Computed values

compound & space group & theory & remark & C33 [GPa] & C44 [GPa] & C66 [GPa] & lab value \\
\hline
KPb₂Cl₅ (potassium lead chloride) & P2₁/c & HSE06+D3 & it relaxed far from the starting structure & 41.5 & 13.9 & 17.2 & - \\
V₆O₁₃ (hexavanadium tridecaoxide) & C2/m & PBE0 & - & 250 & 63.8 & 57.0 & - \\
zinc aluminate spinel & - & vdW-DF2 & - & 260 & 137 & 137 & C44 = 139 GPa (spinel, single crystal, 298 K, Brillouin scattering) \\
cubic strontium titanate & - & rev-vdW-DF2 & - & 337 & 115 & 115 & C44 = 123 GPa (cubic, single crystal) \\